Computed values

Q: What does DFT-r2SCAN give for Br trapped at a vacancy of Ti in TiSi2 (space group Fddd) (Br next to 4 Ti and 10 Si, one Si atom moved from its own site to a site of Ti)?
A: The d$_{min}$(Br-Ti) is 2.53 Å, the d$_{min}$(Br-Si) is 2.77 Å and the distance from Br to the nearest ideal Si lattice site (vacant) is 0.02 Å.